DFT results

Crystal & Symmetry & Case & Method & Result \\
\hline
rhombohedral IrNi$_3$Si$_4$ & R3, No. 146 & Mn on the Ni site, 1 of 12 replaced & HSE06 hybrid DFT & density of states within about 0.4 eV of the Fermi energy 0.209 states/eV per atom \\
hexagonal TiIrGe & P6$_3$/mmc, No. 194 & Ta on the Ti site, 1 of 12 replaced & HSE06 hybrid DFT & density of states within about 0.4 eV of the Fermi energy 0.440 states/eV per atom \\
trigonal TaW$_3$S$_7$Te & P3m1, No. 156 & I on the S site (site 4 of 7), 1 of 28 replaced & rev-vdW-DF2 & density of states within about 0.4 eV of the Fermi energy 0.303 states/eV per atom \\
tetragonal YCu$_2$Ga$_2$ & P4/nmm, No. 129 & neutral missing Ga atom (5-fold site), 30 atoms/cell & BEEF-vdW & density of states within about 0.4 eV of the Fermi energy 0.526 states/eV per atom \\
MgIrZn & Imma & Au substituting for Ir, 12.5% Au & HSE06 hybrid DFT & density of states within about 0.4 eV of the Fermi energy 0.330 states/eV per atom \\
trigonal Na$_2$Ba$_6$PN & P-3m1, No. 164 & - & DFT (PBEsol) & density of states within about 0.4 eV of the Fermi energy 0.973 states/eV per atom; enthalpy of mixing ΔH$_{mix}$ from the P63/mmc end members NaBa$_3$N and NaBa$_3$P 26.26 meV per atom \\
orthorhombic Ru$_3$CoRh$_2$Al$_6$ & Cmmm, No. 65 & neutral missing Ru atom (site 2 of 2), 36 atoms/cell & SG4 & density of states within about 0.4 eV of the Fermi energy 0.496 states/eV per atom \\
orthorhombic CuNiIrS$_4$ & Imma, No. 74 & neutral antisite Ni on the Ir sublattice, 28 atoms/cell & r2SCAN meta-GGA & density of states within about 0.4 eV of the Fermi energy 0.451 states/eV per atom \\
TiTaAl2 & P4/mmm & Zn substituting for Al, 1 in 16 & r2SCAN+SOC & density of states within about 0.4 eV of the Fermi energy 0.569 states/eV per atom \\
Nb3V3IrAu & R3 & - & DFT-LDA & density of states within about 0.4 eV of the Fermi energy 1.090 states/eV per atom \\
tetragonal Sr$_2$Ir$_2$GaSi & P4mm, No. 99 & - & WC & density of states within about 0.4 eV of the Fermi energy 0.483 states/eV per atom \\
monoclinic Y$_3$BiTe$_2$ & C2/m, No. 12 & Gd on the Y site (site 2 of 2), 1 of 15 replaced & DFT (PBEsol) & density of states within about 0.4 eV of the Fermi energy 0.629 states/eV per atom; spin polarization near E$_F$ -28.24 %; total spin moment m$_s$ of the cell 6.879 Bohr magnetons; maximum site-projected spin moment 6.886 Bohr magnetons \\
La3Sc3As2S & Cm & - & r2SCAN+rVV10 & density of states within about 0.4 eV of the Fermi energy 0.994 states/eV per atom \\
tetragonal HfRh$_6$Sn & P4/mmm, No. 123 & Bi on the Sn site, 1 of 4 replaced & DFT (PBEsol) & density of states within about 0.4 eV of the Fermi energy 0.886 states/eV per atom \\
hexagonal BaPtZn & P6$_3$/mmc, No. 194 & neutral missing Pt atom, 24 atoms/cell & r2SCAN meta-GGA & density of states within about 0.4 eV of the Fermi energy 0.446 states/eV per atom \\
hexagonal Sc$_2$InSe & P6$_3$/mmc, No. 194 & Fe on the In site, 1 of 8 replaced & HSE06 hybrid DFT & density of states within about 0.4 eV of the Fermi energy 0.433 states/eV per atom; spin polarization near E$_F$ 3.87 %; total spin moment m$_s$ of the cell 0.365 Bohr magnetons; maximum site-projected spin moment 3.042 Bohr magnetons \\